DFT-r2SCAN run on amorphous InGaZnO4 with a low mass density of 4.75 g cm⁻³, In atom (bonded to 5 O; to 6 O without the defect; 2.56 Å from the defect) at an O vacancy holding two H (charge +2; as one H on metal and a hydroxyl; the missing O was bonded to 2 In, 1 Ga and 1 Zn; nearest metals Ga at 1.9 Å, In at 2.2 Å, In at 2.6 Å, Zn at 2.6 Å and Zn at 3.5 Å) (remark: such values missed their lab check, which had only other elements; a learned potential made the glass) finished: C_Q (e²qQ/h) of ¹¹⁵In = 252 MHz, η_Q = 0.34
r²SCAN with semicore states run on amorphous In-Zn mixed oxide with a molar In-to-Zn ratio of 5:1, In atom (bonded to 5 O at 2.10 to 2.15 Å), no defects, quench #1 (remark: such values missed their lab check, which had only other elements; a learned potential made the glass) finished: C_Q (e²qQ/h) of ¹¹⁵In = 191 MHz
HSE06 on r²SCAN geometries run on amorphous In-Ga mixed oxide with a molar In-to-Ga ratio of 1:1, In atom (with a share of the trapped electrons; neighbours O at 2.12, 2.34, 2.34, 2.40 and 2.43 Å; nearest metal In at 2.93 Å; 4.24 Å from the defect) at interstitial H (charge -1; as a hydroxyl; nearest metals Ga at 2.5 Å, In at 2.6 Å, Ga at 2.8 Å, In at 3.2 Å and In at 3.3 Å) (remark: such values missed their lab check, which had only other elements; a learned potential made the glass; metals trap two of the electrons, and in HSE06 such forms are almost never as stable as charge +1) finished: C_Q (e²qQ/h) of ¹¹⁵In = -283 MHz, η_Q = 0.45
HSE06 on r²SCAN geometries run on In-Ga-Zn oxide (amorphous, 4:1:1 metal atomic ratio), In atom (bonded to 5 O and 1 H; to 5 O without the defect; 2.21 Å from the defect) at an O vacancy holding two H (charge +2; as one H on metal and a hydroxyl; the missing O was bonded to 4 In; nearest metals In at 2.1 Å, In at 2.2 Å, In at 2.3 Å, In at 2.7 Å and In at 3.6 Å) (remark: such values missed their lab check, which had only other elements; a learned potential made the glass; includes a lasting rearrangement of the glass) finished: C_Q (e²qQ/h) of ¹¹⁵In = 297 MHz